[DFT (LDA)] 6L-WSe2, AbA CaC AbA CaC AbA BcB stacked, sites lettered from the bottom, anions in capitals (remark: not checked against measurements): van der Waals gap between the facing atomic planes of layers 1 and 2 from the bottom = 3.079 Å, van der Waals gap between the facing atomic planes of layers 2 and 3 from the bottom = 3.086 Å, van der Waals gap between the facing atomic planes of layers 3 and 4 from the bottom = 3.088 Å, van der Waals gap between the facing atomic planes of layers 4 and 5 from the bottom = 3.087 Å, van der Waals gap between the facing atomic planes of layers 5 and 6 from the bottom = 3.077 Å